Within transition-state theory on HSE06-D3(BJ)//r2SCAN+rVV10 with a ωB97M-V cluster correction, the etch step (*N)2(*NH)SiF + H2O(g) → (*N)2SiF(OH)···*NH2 (H2O adding across the Si-N back bond (to *NH); biaxially strained by -2%) on β-Si3N4(0001) (NH2: 6.0 nm⁻², NH: 6.0 nm⁻²) (in-plane cell area of 1.44 nm²) (remark: r2SCAN+rVV10 missed its lab check on barriers) is found to have a log10(r/s⁻¹) for barrier crossing per vacant site from the gas at 1 Torr and 25 °C of -23.4, a log10(r/s⁻¹) for barrier crossing per vacant site from the gas at 1 Torr and 250 °C of -12.7, a log10(r/s⁻¹) for barrier crossing per vacant site from the gas at 1 Torr and 600 °C of -7.0, a log10 k (k in s⁻¹, reaction from the adsorbed state, 25 °C) of -20.0, a log10 k (k in s⁻¹, reaction from the adsorbed state, 250 °C) of -6.8 and a log10 k (k in s⁻¹, reaction from the adsorbed state, 600 °C) of 0.2.
The reaction [C2H3O2]* + MoO2Cl2 → Cl* + [C2H3O2]MoO2Cl at a full inhibitor layer of acetic acid (bound by AcOH + OH* → C2H3O2* + H2O; 3.4 per nm²), less one molecule per cell, on amorphous WO3, OH coverage 4.1 nm⁻² (native WOx model) (lateral cell area 1.46 nm², under 10 Pa of gas) was studied in transition-state theory on r2SCAN+rVV10 (remark: not checked against measurements; from a constrained structure, not a true saddle; one patch of a glass that a learned potential made; with estimated vibrations), where its log₁₀ of the Arrhenius prefactor for the surface reaction starting from the adsorbed state, in s⁻¹, at 400 °C equals 13.2 and its log10 of the forward rate constant from the adsorbed state (s⁻¹) at 400 °C equals -2.3.